DFT results

HfZrMoNi (P4mm)
functional: LDA
density of states within about 0.4 eV of the Fermi energy: 0.876 states/eV per atom

Ge2Sn5C (Amm2)
functional: r²SCAN+SOC
density of states within about 0.4 eV of the Fermi energy: 0.327 states/eV per atom